DFT results

At the HSEsol level, hexagonal SrLa2Cu6 (P6/mmm, no. 191) shows a theoretical E_gap of 0.00 eV.

At the PET-OMAD-S (machine-learned potential) level, a Hf dopant on an Y site (Hf_Y) (next to 2 Pt, 1 S and 3 Se) in monoclinic Y4PtSe2S (P2/m, no. 10) (1 of 16 replaced) shows a substitution energy of 1.27 eV.

According to SOGGA, orthorhombic ScAlTa2O8 (Cmmm, no. 65) has a directionally averaged hole effective mass (harmonic mean) of 1.945 m_0.

According to HISS+SOC, triclinic Al5InGa2Sb4As4 (P1, no. 1) has a directionally averaged hole effective mass (harmonic mean) of 0.210 m_0 and an enthalpy of mixing ΔH_mix from the Cm end members Al5Ga3Sb4As4 and Al5In3Sb4As4 of 5.646 meV atom⁻¹.

According to PET-OMat-S (machine-learned potential), a neutral Sn antisite on the Ta site (Sn_Ta) in cubic TaFe2Sn (Fm-3m, no. 225) (32-site supercell, all Δμ = 0 relative to the elemental phases) (remark: not the ground state) has an E_form of 1.46 eV.

According to rev-vdW-DF2, monoclinic SnGe5 (P21/m, no. 11) has a volume per atom of 26.1 Å³ per atom.

At the HSE06 level, a Cd dopant on a Mg site (Cd_Mg) (14-fold site) in tetragonal Mg8YZn4 (I4/mmm, no. 139) (1 of 32 replaced) shows a N(E) within ~0.4 eV of EF of 0.293 states/eV per atom.

According to HISS, Co3Si (I4/mcm) (remark: doubtful: the cells may be in different spin or electronic states, so their differences needn't come from the stated change) has a N(E) within ~0.4 eV of EF of 0.161 states/eV per atom, a spin polarization P close to the Fermi level of 34.26 % and a max. atomic spin moment ms of 1.769 μB.